Simulation summary

Crystal, Space group, Method, Cell volume per atom [Å³/atom]
Mn2 Si6 Ti1, C222, r2SCAN meta-GGA, 12.3